P1 Ru2 Si1 Y1 (space group I4mm)
functional: HISS
compression modulus: 188 GPa

As1 Na4 P1 Zn1 (space group R3m)
functional: DFT (PBEsol)
CBM effective mass: 0.18 m_e

Ag1 Au2 In6 Ni3 (space group R-3), +4.5% biaxial strain in (0001), no Poisson relaxation
functional: r2SCAN+SOC
electronic DOS in a window of about ±0.4 eV centered on the Fermi energy: 0.476 states/eV per atom
ΔE vs. the undeformed cell: 43.87 meV atom⁻¹
mean biaxial stress (tension positive): 7.022 GPa

C2 In3 (space group R-3m)
functional: PET-OMAD-S (machine-learned potential)
lowest zone-centre optic mode frequency (negative when imaginary): 38.65 cm-1

In3 La1 Y2 (space group P4/mmm)
functional: WC
E_form: -0.6 eV per atom

Ge1 O8 Zr3 (space group I-42m), [001], [110] shear strain component = +2.25%
functional: HISS
calculated E_gap: 6.6 eV

Co2 Ni1 Pt1 (space group I4/mmm), -3% equibiaxial strain in (100)
functional: HISS
calculated E_gap: 0.0 eV

Hf1 Rh2 Zn1 (space group Fm-3m)
functional: DFT (PBEsol)
E_form: -0.8 eV per atom

Rh2CuAl3 (space group P4/mmm)
functional: r2SCAN meta-GGA
mean atomic volume: 13 Å³/atom

Cl5 Cs2 I1 Sn2 (space group Amm2), -2% equibiaxial strain in (001)
functional: DFT (PBEsol)
calculated direct band gap: 0.712 eV

Ag1 Sb1 Yb1 (space group F-43m)
functional: HSE06 hybrid DFT
calculated E_gap: 0.3 eV

Au1 Ni1 Sr1 Zn1 (space group R3m), constrained to the SrNiCuZn lattice
functional: HSE06 hybrid DFT
calculated E_gap: 0.0 eV

HfTeF2 (space group R3m)
functional: r2SCAN meta-GGA
calculated direct band gap: 1.798 eV

In1 N3 Sc2 (space group P2_1/m)
functional: HSE06 hybrid DFT
remark: doubtful: it includes the strain energy of another functional's geometry
E_form: -1.3 eV per atom

Ba1 F6 Ni1 (space group R-3)
functional: r2SCAN meta-GGA
compression modulus: 45 GPa

Hf1 Pd1 (space group P4/nmm)
functional: r2SCAN meta-GGA
remark: without LO-TO splitting
ω_max(Γ): 156 cm-1